| formula | space group | case | method | result |
|---|---|---|---|---|
| ZrIn₅ | P4/mmm | - | r2SCAN | minimum zirconium–indium bond distance d_min 3.12 Å; first-neighbor distance r(In–In) 3.18 Å |
| RbCoVF6 | C2/c | - | r2SCAN+U | V/N 15.5 Å3/atom |
| FeCoAs₆ | C2/m | - | r2SCAN | ΔE_f -0.18 eV per atom |
| Cs2CuFe3F12 | P-1 | - | r2SCAN+U shifted to the HSE06 gap | n_∞ 1.62; electronic contribution to the dielectric constant 2.61; n(589 nm) 1.64; static electronic birefringence 0.093; birefringence at 589 nm 0.089; threshold energy for direct absorption of 1 per micrometer 1.23 eV |
| TaRuPdPt | Pmmm | - | r2SCAN | reflectance (λ = 450 nm) 59 %; reflectance (λ = 550 nm) 62 %; reflectance (λ = 633 nm) 62 %; reflectance (λ = 650 nm) 62 % |
| Pd3BiSb | C2/m | - | r2SCAN | interband part of Im ε(ω) at a photon energy of 3 eV 10; interband part of Im ε(ω) at a photon energy of 5 eV 8.2 |
| Ag₄S₂F₃ | C2/c | - | r2SCAN | V/N 16.0 Å3/atom |
| ZrPtAl | P6̄2c | - | r2SCAN | interband ε_2 averaged over 800–2500 nm 29 |
| C₆H₁₂CaMnO₁₂ | C2/c | - | r2SCAN+U+rVV10 shifted to the HSE06 gap | n_∞ 1.59; electronic contribution to the dielectric constant 2.53; n(589 nm) 1.61; static electronic birefringence 0.163; birefringence at 589 nm 0.173; Abbe's number 57 |
| CrMnFe14 | Cmmm | - | r2SCAN | free-carrier plasma frequency 4.36 eV; Fermi velocity v_F (rms) 3.62 ×10⁵ m/s; ρ·λ 11.7 ×10⁻¹⁶ Ω m²; minimum unscreened plasma frequency 4.18 eV; plasma frequency along the direction where it is highest 4.51 eV; best-axis ρλ 9.91 ×10⁻¹⁶ Ω m² |
| Sr₃Sb | Pnma | antimony-121 Mössbauer spectra | r2SCAN+rVV10 | Sb Mössbauer isomer shift with respect to InSb 1.06 mm/s; nuclear quadrupole coupling constant of antimony 3.53 mm/s; principal component of the electric field gradient at the antimony site -8.06 ×10²¹ V/m²; quadrupole asymmetry parameter for antimony 0.03 |
| Ba3Cu2Ag4 | C2/m | - | r2SCAN | free-carrier plasma frequency 3.78 eV; Fermi velocity v_F (rms) 6.58 ×10⁵ m/s; ρ·λ 23.6 ×10⁻¹⁶ Ω m²; minimum unscreened plasma frequency 3.07 eV; plasma frequency along the direction where it is highest 4.12 eV; best-axis ρλ 20.4 ×10⁻¹⁶ Ω m² |
| C₁₈H₄₈GeSi₃Sn | R3 | - | r2SCAN+rVV10 shifted to the HSE06 gap | index of refraction at 589 nm for light polarized perpendicular to the c-axis 1.70; refractive index along the c axis at 589 nm 1.72 |
| Ti3Au2Ga3 | Immm | - | r2SCAN | worst-axis ρ_0λ 25.6 ×10⁻¹⁶ Ω m² |
| AgSnAsSe₃ | P2₁/m | - | r2SCAN | E_g (r2SCAN, no SOC) 0.59 eV |
| C₂₂H₂₂Cl₂S₂ | P1̄ | - | r2SCAN+rVV10 | minimum carbon–hydrogen bond distance d_min 1.08 Å; first-neighbor distance r(C–C) 1.37 Å; minimum carbon–sulfur bond distance d_min 1.72 Å; minimum carbon–chlorine bond distance d_min 1.73 Å |